Simulation summary

At the r2SCAN meta-GGA level, the neutral point defect V(Bi) in cadmium aluminum bismuth oxide Cd2AlBiO6 in #146 (40-atom cell) shows a total spin moment per cell of 5 μB and a largest single-site spin moment (m_max) of 0.675 μB.
According to GGA-PBEsol, the point defect P(Si) in a sheet of SiC (silicon carbide) (6.25% P) has a total spin moment per cell of 1 μB and a largest single-site spin moment (m_max) of 0.125 μB.
At the r2SCAN meta-GGA level, Sn substituting for Rh in KRhTe2 in R3m (1 in 7) (remark: doubtful: the moment doesn't fit the electron count, so bands are partly filled on this k-mesh) shows a total spin moment per cell of 0.798 μB and a largest single-site spin moment (m_max) of 0.080 μB.
According to GGA-PBEsol, the point defect Ba(Sr) in SrCu2B2O6 in #140 (1 in 4) (remark: not the ground state) has a total spin moment per cell of 8 μB and a largest single-site spin moment (m_max) of 0.605 μB.